Calculations on a free-standing 2D crystal of Mo2ZrO8 (uniaxial strain ε_yy = +0.8%, y in-plane and ⊥ shortest lattice vector) with MACE-MPA-0 (machine-learned potential) yield a strain energy per atom of 0.281 meV/atom and a uniaxial stress as force per unit width (positive for tension) of 0.401 N/m. Calculations on tetragonal W5Si3 (uniaxial strain ∥ [001]: +2%, transverse dimensions constant) with DFT (LDA) yield a DOS near E_F (about ±0.4 eV) of 0.570 states/eV per atom, a strain energy per atom of 7.790 meV/atom and a uniaxial stress (tension positive) of 8.067 GPa.